Simulation summary

Compound & Symmetry & System & Method & Remark & Result \\
\hline
ordered Ta$_{0.75}$Nb$_{0.25}$Co$_2$ & P3m1, No. 156 & - & GGA-PBEsol & - & mean density of states in a window of roughly ±0.4 eV centred on E$_F$ 1.427 states/eV per atom; spin polarization around the Fermi energy -3.14 %; largest local spin magnetic moment μ$_{spin}$ 0.193 Bohr magnetons \\
(100) Ag$_7$Cu$_2$ surface & P$\bar{1}$, No. 2 & 14.4 Å film & HSE & - & calculated band gap 0.0 eV \\
chromium disulfide (CrS$_2$) & R3m, No. 160 & isolated sheet, 4 layers & r2SCAN+D3(BJ) & - & average nearest-neighbour interatomic distance 2.275 angstrom; out-of-plane distance between the outermost atoms 21.12 angstrom; average spacing between adjacent layers 6.071 angstrom \\
ordered Sr$_{0.25}$Ca$_{0.75}$Ag & P4/mmm, No. 123 & - & SOGGA & - & mean density of states in a window of roughly ±0.4 eV centred on E$_F$ 0.673 states/eV per atom \\
CrRh$_6$Sn & P4/mmm, No. 123 & point defect V$_{\mathrm{Sn}}^{0}$, 32-atom cell & GGA-PBEsol & - & mean density of states in a window of roughly ±0.4 eV centred on E$_F$ 1.032 states/eV per atom; spin polarization around the Fermi energy 10.34 %; M$_{tot}$ per cell 2.543 Bohr magnetons; largest local spin magnetic moment μ$_{spin}$ 1.248 Bohr magnetons \\
Pb$_2$CGe & R3m, No. 160 & - & PET-MAD-S 1.6 (machine-learned potential) & - & V/N 25 A^3/atom \\
(110) NaH$_3$ZnO$_3$ surface & P4$_2$bc, No. 106 & 7.6 Å film & HSEsol & - & valence band maximum below the vacuum level 7.4 eV \\
CuMnBiSe3 & P21/m & (010) surface, 7.8 Å film & GGA-PBEsol & not the ground state & surface formation energy 0.3 J/m2 \\
palmierite-type barium orthovanadate & - & point defect H$_{\mathrm{O}}$ (5-fold site), 1 in 16 & r2SCAN+D3(BJ) & - & M$_{tot}$ per cell 1 Bohr magnetons; largest local spin magnetic moment μ$_{spin}$ 0.663 Bohr magnetons \\
HfAuAl & P31m, No. 157 & point defect He$_{\mathrm{i}}^{0}$, 27-atom cell & HSE & - & mean density of states in a window of roughly ±0.4 eV centred on E$_F$ 0.260 states/eV per atom \\
GeRhTe$_3$ & - & isolated sheet & vdW-DF-C09 & - & electron affinity 4.3 eV \\
Mg$_9$In$_2$Al & P4/mmm, No. 123 & point defect Ga$_{\mathrm{Mg}}$ (site 1 of 4), 1 in 36 & DFT-LDA & - & substitution energy -0.1 eV \\
Ag$_6$SiSO$_8$ & I4$_1$/amd, No. 141 & point defect Zr$_{\mathrm{Ag}}$ (5-fold site), 1 in 12 & HSE & doubtful: it includes the strain energy of another functional's geometry & substitution energy -4.5 eV \\
Pd$_{20}$Te$_7$ & R$\bar{3}$, No. 148 & point defect N$_{\mathrm{Te}}$ (12-fold site), 1 in 7 & r²SCAN & - & doped-site bond distance d$_{avg}$, averaged over the 12 nearest neighbours 3.026 angstrom; per-atom volume change ΔV/V$_0$ -0.180 % \\
HfAg4Au4 & Cm & - & MACE-MPA-0 (machine-learned potential) & - & speed of sound (shear waves, polycrystal) 1.358 km/s; θ$_D$ from elastic constants 173.5 K \\
AlBN$_2$ & R3m, No. 160 & point defect B$_{\mathrm{Al}}^{0}$, 64-atom cell & GGA-PBEsol & - & calculated widest band gap in the vicinity of the Fermi level 2.887 eV; calculated gap between the highest occupied and lowest unoccupied levels 2.887 eV \\
CuIn & C2/m, No. 12 & point defect Ge$_{\mathrm{In}}$ (next to 6 Cu and 6 In), 1 in 15 & HSE & - & mean density of states in a window of roughly ±0.4 eV centred on E$_F$ 0.219 states/eV per atom \\
LaCuNiGe2 & P4/nmm & (100) surface, 6.3 Å film & r²SCAN & - & work function Φ 3.9 eV \\
Ca$_2$FePbO$_6$ & P2$_1$/c, No. 14 & - & PBEsol+DMFT & not the ground state & highest long-lived on-site d-electron moment in the paramagnetic (PM) phase 3.816 Bohr magnetons; maximum short-time (τ = 0) d-shell moment 3.941 Bohr magnetons \\
YCoAl2 & Cmcm & - & GGA-PBEsol & - & mean density of states in a window of roughly ±0.2 eV centred on E$_F$ 0.756 states/eV per atom \\
Sc$_3$Cu$_6$Ga$_5$ & C2/m, No. 12 & point defect V$_{\mathrm{Cu}}^{0}$ (next to 5 Cu, 4 Ga and 2 Sc), 28-atom cell & SOGGA & - & mean density of states in a window of roughly ±0.4 eV centred on E$_F$ 0.518 states/eV per atom \\
K$_2$LiAgSe$_2$ & P$\bar{4}$m2, No. 115 & - & DFT-LDA & - & V/N 23 A^3/atom \\
NaLiBa2Nb4O12 & I4/mmm & - & MS0 & - & V/N 13 A^3/atom \\
MgTeMoO$_6$ & P2$_1$2$_1$2, No. 18 & - & DD-r2SCANH & - & median photon energy of the optical transitions 9.130 eV \\